| Crystal | Symmetry | Method | Maximum thickness-shear-mode (TSM) coupling coefficient k² [%] | Largest effective e_31 of a substrate-clamped film [C/m²] | Maximum piezoelectric energy-harvesting figure of merit (FOM) [GPa] |
|---|---|---|---|---|---|
| HgCd3Te4 | P-4m2 | r2SCAN+rVV10 and r2SCAN | 0.4 | 0.10 | 0.1 |